Simulation summary

Calculations on interstitial O near the Si4O5N2/Si(001) interface (0.9 Å into the Si from interface 2, bonded to 2 Si at charge 0, Fermi level at the VBM of Si, against O2 molecules) with HISS (remark: one site in one model; not checked against measurements) yield a formation energy, charge state 0 of -4.62 eV. Calculations on adsorbed SiHCl2 on the Ru/Si-terminated (110) surface of CsCl-type RuSi with r²SCAN+rVV10//rev-vdW-DF2 (remark: the same calculation in rev-vdW-DF2 missed its lab check) yield a formation energy w.r.t. HCl(g) + SiH4(g) + H2(g) of -3.28 eV. With optB88-vdW//rev-vdW-DF2, we obtain for CHCHCHCHCCHC on the (111) surface of rhodium (remark: the same calculation in rev-vdW-DF2 missed its lab check) a formation energy relative to CH4(g) and H2(g) of 6.56 eV. Calculations on CHCHCCCHO on the (321) surface of molybdenum with r²SCAN+rVV10//rev-vdW-DF2 (remark: the same calculation in rev-vdW-DF2 missed its lab check) yield a formation energy w.r.t. CH4(g) + H2O(g) + H2(g) of 3.86 eV. With RPBE//rev-vdW-DF2, we obtain for adsorbed CH2N on Hf/N-terminated HfN(100) (remark: the same calculation in rev-vdW-DF2 missed its lab check; the program warned about an electronic state) a formation energy w.r.t. CH4(g) + NH3(g) + H2(g) of 1.50 eV. Calculations on interstitial hydrogen in amorphous indium gallium zinc oxide (In:Ga:Zn = 1:1:2) (averaged across sites, EF at the CBM, relative to half the H2 energy) with DD-PBE0 (remark: a learned potential made the glass; not checked against measurements) yield a formation energy of the defect in the +1 charge state of -0.32 eV and a formation energy in charge state -1 (hydride configurations only for charge -1) of 0.56 eV. Calculations on interstitial O in amorphous Ga-Zn oxide (Ga:Zn = 1:1) (at a site where it rests at charge 0 as a peroxide ion, with O bonded to Ga at 1.94 Å, Zn at 2.05 Å, Zn at 2.06 Å, and O bonded to Zn at 1.95 Å, Zn at 2.33 Å, Zn at 2.41 Å, Fermi level at the conduction band minimum, against ½O2) with HISS (remark: a learned potential made the glass; not checked against measurements, and a related check on crystals missed; one site in one model) yield a formation energy of the defect in the 0 charge state of 1.00 eV and a formation energy of the defect in the -2 charge state of -2.54 eV. Calculations on adsorbed CH3CH(CH3)NC(CH2)NC(CH3)CH3 on Ni/Si-terminated NiSi(111) with rev-vdW-DF2 (remark: this method missed its lab check) yield a formation energy w.r.t. CH4(g) + NH3(g) + H2(g) of 5.84 eV. Calculations on SiHCl on the (0001) surface of cobalt with optB88-vdW//rev-vdW-DF2 (remark: the same calculation in rev-vdW-DF2 missed its lab check; some starts fell apart, so it may be short-lived) yield a formation energy w.r.t. SiH4(g) + HCl(g) + H2(g) of -1.89 eV. Calculations on CCHCHCC on the (10-15) surface of ruthenium with rev-vdW-DF2 (remark: this method missed its lab check) yield a formation energy relative to CH4(g) and H2(g) of 4.20 eV. With rev-vdW-DF2, we obtain for Pt(CH2CHCH2) adsorbed on Pt(111) (remark: this method missed its lab check) a ΔEf (vs. Pt(s), CH4(g), H2(g)) of 2.45 eV. With rev-vdW-DF2, we obtain for molybdenum–CH3C(CH2)(CH3)N fragment on the Si-terminated Mo3Si(110) surface (remark: this method missed its lab check) a ΔE_form (ref. Mo(s), CH4(g), NH3(g), H2(g)) of 3.20 eV.